Y6In3O2 (space group #139), +0.8% biaxial strain parallel to (001)
functional: HISS
computed band gap: 0.00 eV

HfCuGa (space group #62)
functional: r2SCAN
reflectance at 589 nm: 41.62 %
refractive index at 589 nm: 2.638
extinction coefficient at 589 nm: 2.200
refractive index at 193 nm: 1.917
extinction coefficient at 193 nm: 2.418

CsRbNaYCl6 (space group #216)
functional: PBEsol
volume: 29.9 Å³/atom

CuMn3Ag2 (space group #6)
functional: PBEsol
volume: 14.2 Å³/atom

Hf2VTiO8 (space group #21)
functional: PBEsol
formation energy: -3.16 eV/atom

Zn6GeO8 (space group #225), at 6 gigapascals
functional: LAK
density of states within about 0.4 eV of the Fermi level: 0.197 states/eV per atom

GaIn4AsSb4 (space group #160), uniaxial strain ε = +1.5% along [0001]
functional: PBEsol
computed band gap: 0.00 eV

C4N5Se3 (space group P-1)
functional: r2SCAN+rVV10
remark: doubtful: the average over energy may be far from the value at the Fermi level itself, and can even change the other way
density of states within about 0.4 eV of the Fermi level: 0.181 states/eV per atom

Cs2InBiI6 (space group #146), [1-100], [0001] shear strain component = +1.5%
functional: HSE06
remark: doubtful: the cells may differ in a second way, such as a distortion that only some of them made, so their differences needn't come from the stated change
electron effective mass: 0.12 m_e

Zn8In (space group #139)
functional: PET-OMat-S (machine-learned potential)
remark: without LO-TO splitting
highest zone-center phonon: 149 cm-1

NbCoNiCu (space group #47)
functional: LDA
volume: 12.0 Å³/atom

Hf4S2Se5Te (space group #156)
functional: r2SCAN+D3(BJ)
density of states within about 0.4 eV of the Fermi level: 0.171 states/eV per atom

Nb3AlN2 (space group P63/mmc)
functional: HSEsol
volume: 12.7 Å³/atom

CoNi2Li (space group #123), constrained to the CoNi2Zn lattice
functional: PBEsol
orbital moment of the most magnetic element: 0.075 μB

ScInAl2N4 (space group #65), at 3 gigapascals
functional: DD-r2SCANH
computed band gap: 3.67 eV

ScAg3As2O8 (space group #12), +1.6% biaxial strain parallel to (100)
functional: MS2
remark: doubtful
hole mass (harmonic mean over directions): 3.892 m_e